Computed values

Formula	Symmetry	Case	Theory	Remark	me* [mₑ]
SnGeTi2O8	P3	at 6 GPa	PBEsol	-	1.30
hexagonal La2O3	No. 164	+2% uniaxial strain parallel to [0001]	LDA	doubtful	1.40
defect chalcopyrite HgGa2Se4	I-4	-	PBEsol	-	0.10
B3NP2	Imm2	+1% biaxial strain in the (100) plane	LDA	doubtful	0.40
O6PbSc2Sn	No. 25	-	PBE	doubtful	0.85
B1 BrRb	-	1 GPa	PW91+SOC	-	0.37
Al2PAs	P3m1	+3.6% shear strain between [1-100] and [0001]	mBJ	doubtful	0.35
S8Sn3Zr	No. 166	+1.6% strain along the [0001] axis, no transverse cell relaxation	r²SCAN+D3(BJ)-ATM	-	0.46